First-principles data

When neutral V_O (4-fold site) in K₄N₆O₁₂Ru (R3̄, no. 148) (cell size N_atoms = 46) is calculated with r²SCAN, the mean outward shift of the defect site's first shell of neighbours is -0.081 Å and the largest shift of a host atom is 0.184 Å.
When neutral V_Se (site 1 of 3) in ordered NbS₀.₅Se₁.₅ (P6̄m2, no. 187) (cell size N_atoms = 36) is calculated with r2SCAN+D3(BJ), the mean outward shift of the defect site's first shell of neighbours is 0.256 Å and the largest shift of a host atom is 0.609 Å.
When neutral Si_Ge (site 3 of 5) in ordered Sn₀.₄Si₀.₁Ge₀.₅ (Cm, no. 8) (cell size N_atoms = 30) is calculated with r²SCAN, the mean outward shift of the defect site's first shell of neighbours is -0.037 Å and the largest shift of a host atom is 0.040 Å.
When neutral Se_Te in Cd₄SSeTe₂ (Pmm2, no. 25) (cell size N_atoms = 32) is calculated with GGA-PBEsol, the mean outward shift of the defect site's first shell of neighbours is -0.129 Å and the largest shift of a host atom is 0.138 Å.
When neutral V_Pt (site 3 of 4) in ordered PtGe₀.₅Si₀.₅ (Pmc2₁, no. 26) (cell size N_atoms = 32) is calculated with r²SCAN, the mean outward shift of the defect site's first shell of neighbours is -0.102 Å and the largest shift of a host atom is 0.406 Å.
We ran r²SCAN on a neutral Al vacancy (site 2 of 2) in TiPd4Al3 (R-3m) (32-atom cell) and found that its mean outward shift of the defect site's first shell of neighbours is 0.006 Å and its largest shift of a host atom is 0.052 Å.
We ran GGA-PBEsol on neutral Ge_Si (next to 1 Ge and 3 Sn) in ordered Sn₀.₂₅Si₀.₂₅Ge₀.₅ (P3m1, no. 156) (cell size N_atoms = 32) and found that its mean outward shift of the defect site's first shell of neighbours is 0.033 Å and its largest shift of a host atom is 0.043 Å.
We ran r²SCAN on a neutral Co vacancy in Sr2CoOsO6 (I4/m) (40-atom cell) and found that its mean outward shift of the defect site's first shell of neighbours is 0.133 Å and its largest shift of a host atom is 0.158 Å.
When a neutral Mg vacancy in MgLaGa2Al (I-4m2) (25-atom cell) is calculated with r²SCAN, the mean outward shift of the defect site's first shell of neighbours is -0.320 Å and the largest shift of a host atom is 0.324 Å.
When neutral V_Hf in HfS₄Sn (P3̄m1, no. 164) (cell size N_atoms = 36) is calculated with r2SCAN+D3(BJ), the mean outward shift of the defect site's first shell of neighbours is -0.235 Å and the largest shift of a host atom is 0.915 Å.
We ran r²SCAN on neutral Ga_Te (site 4 of 4) in Ga₄InTe₇ (Pmn2₁, no. 31) (cell size N_atoms = 24) and found that its mean outward shift of the defect site's first shell of neighbours is -0.135 Å and its largest shift of a host atom is 1.417 Å.
We ran r²SCAN on neutral Au_Sn in AuSbSn₂ (R3̄m, no. 166) (cell size N_atoms = 28) and found that its mean outward shift of the defect site's first shell of neighbours is -0.123 Å and its largest shift of a host atom is 0.150 Å.
When neutral S_Pt (site 2 of 2) in HfPt₂S₁₀Sn₂ (P3m1, no. 156) (cell size N_atoms = 45) is calculated with r2SCAN+rVV10, the mean outward shift of the defect site's first shell of neighbours is 0.071 Å and the largest shift of a host atom is 0.081 Å.
When neutral V_Ba (site 2 of 2) in Ba₃Fe₂O₉Y (P3̄m1, no. 164) (cell size N_atoms = 30) is calculated with r²SCAN, the mean outward shift of the defect site's first shell of neighbours is 0.033 Å and the largest shift of a host atom is 0.124 Å.
When neutral v_Au in Au₃Se₄V (P4̄3m, no. 215) (cell size N_atoms = 32) is calculated with r²SCAN, the mean outward shift of the defect site's first shell of neighbours is -0.259 Å and the largest shift of a host atom is 0.260 Å.
We ran r2SCAN+rVV10 on a neutral Ge vacancy (site 1 of 2) in GeI2 (R-3m) (36-atom cell) and found that its mean outward shift of the defect site's first shell of neighbours is -0.038 Å and its largest shift of a host atom is 0.101 Å.
When a neutral Sn vacancy in Ba4PbSn3O12 (Im-3m) (40-atom cell) is calculated with r²SCAN, the mean outward shift of the defect site's first shell of neighbours is 0.120 Å and the largest shift of a host atom is 0.149 Å.
We ran r²SCAN on neutral V_Ni (site 3 of 4) in Mg₃Ni₈Sn (Cm, no. 8) (cell size N_atoms = 36) and found that its mean outward shift of the defect site's first shell of neighbours is -0.052 Å and its largest shift of a host atom is 0.088 Å.
When neutral V_Ir (11-fold site) in HfIr₆Si₄ (P6̄m2, no. 187) (cell size N_atoms = 33) is calculated with r²SCAN, the mean outward shift of the defect site's first shell of neighbours is -0.054 Å and the largest shift of a host atom is 0.235 Å.
When neutral V_S (next to 4 In) in In₄MgS₈Sn (R3m, no. 160) (cell size N_atoms = 28) is calculated with r²SCAN, the mean outward shift of the defect site's first shell of neighbours is -0.231 Å and the largest shift of a host atom is 0.978 Å.
When neutral V_La (4-fold site) in La₃O₂Sn (I4/mmm, no. 139) (cell size N_atoms = 30) is calculated with r²SCAN, the mean outward shift of the defect site's first shell of neighbours is 0.245 Å and the largest shift of a host atom is 0.317 Å.
When neutral Se_S (next to 1 Mo and 2 Ta) in MoS₂Se₂Ta (Pmc2₁, no. 26) (cell size N_atoms = 24) is calculated with r2SCAN+D3(BJ), the mean outward shift of the defect site's first shell of neighbours is 0.061 Å and the largest shift of a host atom is 0.083 Å.
We ran r²SCAN on a neutral Zr vacancy in ZrVO4 (P2/c) (24-atom cell) and found that its mean outward shift of the defect site's first shell of neighbours is 0.210 Å and its largest shift of a host atom is 0.273 Å.
We ran r²SCAN on neutral V_O (4-fold site) in InIrO₆Sr₂ (C2/m, no. 12) (cell size N_atoms = 30) and found that its mean outward shift of the defect site's first shell of neighbours is -0.002 Å and its largest shift of a host atom is 0.494 Å.
When a neutral Mg-on-Zn antisite in Mg2ZnN2 (C2/m) (40-atom cell) is calculated with r²SCAN, the mean outward shift of the defect site's first shell of neighbours is 0.023 Å and the largest shift of a host atom is 0.054 Å.
We ran r²SCAN on neutral Sr_Al in Al₂NbO₉Sr₃ (P3̄m1, no. 164) (cell size N_atoms = 45) and found that its mean outward shift of the defect site's first shell of neighbours is 0.260 Å and its largest shift of a host atom is 0.568 Å.
We ran r²SCAN on neutral V_Co (site 1 of 3) in AgCo₄Ni₃ (P4̄m2, no. 115) (cell size N_atoms = 32) and found that its mean outward shift of the defect site's first shell of neighbours is -0.043 Å and its largest shift of a host atom is 0.134 Å.
When neutral V_Al (next to 8 Ag and 4 Al) in Ag₂Al₅ (I4/mmm, no. 139) (cell size N_atoms = 35) is calculated with r²SCAN, the mean outward shift of the defect site's first shell of neighbours is -0.023 Å and the largest shift of a host atom is 0.066 Å.
When neutral Mn_Pd in MnO₄Pd (P2₁/c, no. 14) (cell size N_atoms = 36) is calculated with r²SCAN, the mean outward shift of the defect site's first shell of neighbours is -0.081 Å and the largest shift of a host atom is 0.121 Å.
We ran GGA-PBEsol on neutral V_Ni (site 2 of 5) in CrCuNi₁₄ (P4/mmm, no. 123) (cell size N_atoms = 32) and found that its mean outward shift of the defect site's first shell of neighbours is -0.024 Å and its largest shift of a host atom is 0.037 Å.
We ran r²SCAN on neutral In_Au (12-fold site) in Au₈CuIn₂ (Immm, no. 71) (cell size N_atoms = 33) and found that its mean outward shift of the defect site's first shell of neighbours is 0.043 Å and its largest shift of a host atom is 0.245 Å.
When neutral V_In (site 1 of 4) in AlAs₃In₄P₂ (Cm, no. 8) (cell size N_atoms = 30) is calculated with r²SCAN, the mean outward shift of the defect site's first shell of neighbours is -0.104 Å and the largest shift of a host atom is 0.402 Å.